Simulation summary

At the r2SCAN+rVV10 level, Y10C3Bi4 [I4/mmm] shows a resistivity times mean free path along worst axis of 59.8 ×10⁻¹⁶ Ω m².

According to r2SCAN, Li5Cr2N5 [P-1] has a resistivity times mean free path along worst axis of 611 ×10⁻¹⁶ Ω m² and a spin polarisation of current of 100 %.

At the r2SCAN level, HfNiAl [P-62m] shows a resistivity times mean free path along worst axis of 162 ×10⁻¹⁶ Ω m².

According to r2SCAN, Au4InSi [P-1] has a resistivity times mean free path along worst axis of 26.3 ×10⁻¹⁶ Ω m².